Ag3InBr2Cl6 (C2/m) | r2SCAN+rVV10 | net magnetic moment: 0.00 μB/atom
Y2Ni16Zn (R3m) | r²SCAN | net magnetic moment: 0.38 μB/atom
Ba3Sr2Ca2 (C2/m) | r²SCAN | net magnetic moment: 0.01 μB/atom
CeMn2I8 (C2/m) | r2SCAN+U+rVV10 | net magnetic moment: 0.00 μB/atom
Ba2MnScSe5 (Cmc2_1) | r2SCAN+rVV10 | net magnetic moment: 0.44 μB/atom
Bi2Rh2O7 (Fd-3m) | r²SCAN | net magnetic moment: 0.03 μB/atom
MnV3Se8 (P6_3mc) | r²SCAN | net magnetic moment: 0.51 μB/atom
Na3Cd2USe6 (C2/m) | r2SCAN+rVV10 | net magnetic moment: 0.00 μB/atom